First-principles data

Crystal, Space group, Case, Method, Remark, Result
Sc4Ru2PdGa, No. 166, "(11-20) face, 9.1 Å slab", HSE, -, theoretical energy gap 0.0 eV
Sn2HgBi2, No. 2, "(100) face, 4.4 Å slab", r²SCAN, doubtful, "near-Fermi-level density of states (DOS, window half-width ≈ 0.2 eV) 0.574 states/eV per atom"
Cd2Zn2S3Se, No. 8, -, Stillinger-Weber (force field), -, Debye temperature ΘD from the average sound velocity 320.8 K
silver metaborate, No. 12, "substitutional silicon impurity at the boron site, substitution level 1/8", LAK, doubtful: it includes the strain energy of another functional's geometry, substitution energy E_sub 0.9 eV